At the r2SCAN+rVV10 level, Pb on Cd's site in Mg3CdTe4 (P-43m) (an ordered alloy) shows a Bader charge of the Pb atom in charge state +2 of 0.70 e, a Bader charge of the Pb atom in charge state +1 of 0.71 e and a Bader charge of the Pb atom in charge state 0 of 0.73 e.